DFT-LDA predicts that Li2SnTe3 (Cm) (Cm order) (remark: doubtful: it includes the strain energy of another functional's geometry) has a ΔEf of -0.45 eV/atom.
DFT (PBEsol) gives CaIrGa6 (P4/mmm) a ΔEf of -0.40 eV/atom.
MACE-MPA-0 (machine-learned potential) predicts that LaNa2BiS4 (P2/m) has a ΔEf of -1.32 eV/atom.
MACE-MPA-0+D3(BJ) (machine-learned potential) gives rhombohedral Li2TeBr6 (R-3, No. 148) a ΔEf of -1.21 eV/atom.
PBEsol+D3(BJ) gives tetragonal AuAlS2 (P4_2/m, No. 84) (remark: doubtful: it includes the strain energy of another functional's geometry) a ΔEf of -0.57 eV/atom.
DFT-LDA predicts that Sr2RuAlO6 (Fm-3m) (remark: not the ground state; doubtful: it includes the strain energy of another functional's geometry) has a ΔEf of -2.76 eV/atom.
DFT (PBEsol) gives TiNi2Al (Fm-3m) a ΔEf of -0.64 eV/atom.
r2SCAN meta-GGA predicts that rhombohedral LaIrH6 (R-3m, No. 166) has a ΔEf of -0.61 eV/atom.
r2SCAN meta-GGA gives Ta4O5 (I4/m) a ΔEf of -1.88 eV/atom.
RPA@r2SCAN gives hexagonal Nb4B2TiSe (P-6m2, No. 187) a ΔEf of -0.50 eV/atom.
optB88-vdW gives double perovskite Sr2AlNbO6 a ΔEf of -3.54 eV/atom.
r2SCAN+rVV10 gives HfSn2PtS8 (P3m1) a ΔEf of -0.88 eV/atom.
MACE-MPA-0 (machine-learned potential) predicts that rhombohedral Hg3BeSTe3 (R3m, No. 160) has a ΔEf of -0.15 eV/atom.
DFT (PBEsol) predicts that tetragonal TlHBr2 (I4/mcm, No. 140) has a ΔEf of -0.66 eV/atom.
SCAN predicts that Sc4SnSb2Se (I-42m) (remark: doubtful: it includes the strain energy of another functional's geometry) has a ΔEf of -0.62 eV/atom.
HSE06 hybrid DFT gives Li2TeF6 (P-31m) (P-31m order with 33% unlike pairs) a ΔEf of -2.01 eV/atom.
MACE-MPA-0 (machine-learned potential) predicts that rhombohedral In2Al2P3Sb (R3m, No. 160) has a ΔEf of -0.27 eV/atom.
DFT (PBEsol) gives orthorhombic Ag2GeSiTe4 (Ama2, No. 40) a ΔEf of 0.05 eV/atom.
DFT (PBEsol) gives orthorhombic Ni3Cu (Pmmn, No. 59) a ΔEf of 0.05 eV/atom.
r2SCAN+rVV10 predicts that rhombohedral CBrN (R3m, No. 160) has a ΔEf of 0.38 eV/atom. Experimentally, CBrN (Pmmn) has a formation enthalpy of 33.58 kcal/mol (298 K).
PET-OMAD-S (machine-learned potential) gives chalcopyrite CuAlS2 a ΔEf of -0.84 eV/atom.
rMS-RPBEl predicts that tetragonal Rb2CoF4 (I4/mmm, No. 139) (ferromagnetic) (remark: doubtful: it includes the strain energy of another functional's geometry) has a ΔEf of -2.19 eV/atom.
rev-vdW-DF2 gives monoclinic ZrMoSnS6 (Cm, No. 8) a ΔEf of -0.92 eV/atom.
HSE06 hybrid DFT predicts that rhombohedral Cd3S2Se (R3m, No. 160) (remark: doubtful: it includes the strain energy of another functional's geometry) has a ΔEf of -0.77 eV/atom.